Calculated properties

## interstitial Zn near the interface of amorphous HfO2 on amorphous In3GaZn2O8, 0.2 Å into the amorphous HfO2 from interface 2, bonded to 4 O at charge +2
TASK results
remark: one site in one model; shallow levels aren't counted
thermodynamically stable charge state for all Fermi levels in the gap of amorphous In3GaZn2O8: 2 e

## Al_In near the a-Al2O3/a-In3GaZn2O8 interface, 0.7 Å from interface 1 in a-In3GaZn2O8, coordinated by 5 O
TASK results
remark: one site in one model; shallow levels aren't counted
thermodynamically stable charge state for all Fermi levels in the gap of amorphous In3GaZn2O8: 0.00 e